{"compound": "ordered Sn₀.₅Si₀.₅C", "space_group": "P4̄m2, #115", "method": "HSE06@PBE", "calculated band gap [eV]": 1.9}
{"compound": "LuPd2Sn", "space_group": "Fm-3m", "method": "revTPSS", "DOS near E_F (about ±0.2 eV) [states/eV per atom]": 0.428, "average v_F [10⁵ m/s]": 5.756}
{"compound": "YAlN2", "space_group": "P3m1", "system": "-1.5% biaxial strain in the (0001) plane", "method": "HSE06@PBE", "calculated E_g^dir [eV]": 3.882}
{"compound": "Pb₂HgTe₃", "space_group": "P3̄m1, #164", "method": "GGA-PBEsol", "remark": "without LO-TO splitting", "top zone-centre optical mode [cm^-1]": 110}
{"compound": "Mo₂TaC₂N", "space_group": "P3̄m1, #164", "method": "SevenNet-l3i5 (machine-learned potential)", "remark": "without LO-TO splitting", "top zone-centre optical mode [cm^-1]": 628}
{"compound": "3C-SiC", "system": "uniaxially strained by -1% along [110]", "experimental value": "unstrained SiC (3C, F-43m): band gap = 2.2 eV (bulk)", "method": "PBE0", "calculated band gap [eV]": 2.9}
{"compound": "perovskite KMgF₃", "space_group": "Pm3̄m, #221", "method": "GGA-PBEsol", "calculated E_g^dir [eV]": 7.454}
{"compound": "NaInSe₂", "space_group": "R3̄m, #166", "system": "ε_biax = +2.4% in the (0001) plane", "method": "GGA-PBEsol", "elastic constant C33 [GPa]": 52.62, "elastic constant C44 [GPa]": 22.03, "strain energy per atom [meV atom⁻¹]": 7.485, "⟨σ_∥⟩ (tension positive) [GPa]": 2.230, "Voigt-Reuss-Hill Poisson ratio ν_VRH": 0.243, "longitudinal wave speed c_L in a polycrystal [km s⁻¹]": 3.633}
{"compound": "Ca2Si", "space_group": "Fm-3m", "method": "RPBE", "average volume per atom [A^3/atom]": 32}
{"compound": "tetragonal PtS", "system": "under 8 GPa", "experimental value": "PtS (P42/mmc) at ambient pressure: optical gap = 0.8 eV (300 K, direct)", "method": "GGA-PBE", "calculated E_g^dir [eV]": 0.597}
{"compound": "hcp Re", "space_group": "P63/mmc", "method": "optB88-vdW", "remark": "doubtful", "average v_F [10⁵ m/s]": 5.063}
{"compound": "CsCl-type YZn", "system": "ε_biax = +2% in the (001) plane", "experimental value": "unstrained YZn (β' (ordered beta-brass type), Pm-3m): resistivity = 30 μΩ cm (single crystal, 298 K, approximate value)", "method": "GGA-PBEsol", "room-temperature resistivity [μΩ cm]": 65}